## PdO₂F₅ (P1, #1), at 1 GPa
optB88-vdW results
DOS near E_F (about ±0.2 eV): 0.682 states/eV per atom

## Fe₃B₂ (P4/mbm, #127)
DFT-PBEsol results
DOS near E_F (about ±0.2 eV): 0.830 states/eV per atom
spin polarization around the Fermi energy: -25.52 %
Voigt–Reuss–Hill shear modulus: 138.5 GPa
VRH Young's modulus: 352.6 GPa
second-order elastic constant C11: 427.4 GPa
second-order elastic constant C12: 165.7 GPa

## Hf₂TiSe₆ (C2/m, #12), -0.5% uniaxial strain along [010]
rev-vdW-DF2 results
DOS near E_F (about ±0.2 eV): 0.162 states/eV per atom
strain-induced change in total energy: 0.226 meV per atom
uniaxial stress σ (positive in tension): -0.502 GPa

## MgTaAu₆ (P4/mmm, #123)
DFT-r2SCAN results
DOS near E_F (about ±0.2 eV): 0.559 states/eV per atom
Voigt–Reuss–Hill shear modulus: 24.01 GPa
VRH Young's modulus: 68.23 GPa
second-order elastic constant C11: 161.3 GPa
second-order elastic constant C12: 136.1 GPa
second-order elastic constant C13: 133.5 GPa